First-principles data

(010) ordered Zr₀.₅Ti₀.₅O₂ surface (Pc), 9.9 Å slab; PBEsol; conduction band minimum below the vacuum level: 3.97 eV
C (R-3), (10-11) surface, 10.3 Å film, hydrogen-capped; HSE06@PBE; conduction band minimum below the vacuum level: 0.79 eV
(110) SnHfO₄ surface (I4₁md), 7.2 Å slab; PBEsol; conduction band minimum below the vacuum level: 5.48 eV
(11-20) ordered Cd₀.₅Hg₀.₅Te surface (R3m), 9.4 Å slab; HSE06; conduction band minimum below the vacuum level: 4.05 eV
Al₂O₃, (100)-cut slab, approximately 12 Å thick; HSE06@PBE; conduction band minimum below the vacuum level: 2.09 eV
(11-20) ordered Mg₀.₂₅Cd₀.₇₅Te surface (R3m), 9.2 Å slab; PBEsol; conduction band minimum below the vacuum level: 3.77 eV
(001) scheelite-type BiAsO₄ surface, 8.9 Å slab; RPBE; conduction band minimum below the vacuum level: 4.62 eV
ordered InTe₀.₅Se₀.₅ (R3m), ultrathin sheet, 1 ML; LDA (remark: doubtful); conduction band minimum below the vacuum level: 4.33 eV
(11-20) CdPbTe₂ surface (R-3m), 6.6 Å slab; PBE; conduction band minimum below the vacuum level: 4.44 eV
ordered AlSe₀.₅S₀.₅ (R3m), ultrathin sheet, 1 ML; PBE+D3(BJ) (remark: doubtful); conduction band minimum below the vacuum level: 3.94 eV
ordered Sb₂S₁.₅Te₁.₅ (Cm), ultrathin sheet, 1 ML; PBE+D3(BJ); conduction band minimum below the vacuum level: 4.49 eV
(11-20) ordered Cd₀.₅Zn₀.₅S surface (R3m), 6.0 Å slab; LDA; conduction band minimum below the vacuum level: 4.34 eV